- 1T-SnSe₂, +1.5% biaxial strain in the (0001) plane: r2SCAN+D3(BJ) length of lattice vector a 3.883 Å, unit-cell edge length c 6.133 Å, mass density 5.736 g cm⁻³, mean nearest-neighbour distance 2.729 Å, shortest center-to-vertex distance in the Se coordination polyhedron 2.729 Å, largest Se–ligand distance in the first coordination shell 2.729 Å; vs lab value: unstrained SnSe2 (P-3m1): a = 3.81, c = 6.14 Å (single crystal); unstrained SnSe2 (trigonal, P-3m1): density 6.01 g/cm³
- orthorhombic TaCu [#63], on the lattice of TaIr: r2SCAN mean nearest-neighbour distance 2.640 Å, mean Cu-site bond distance (CN = 11) 2.786 Å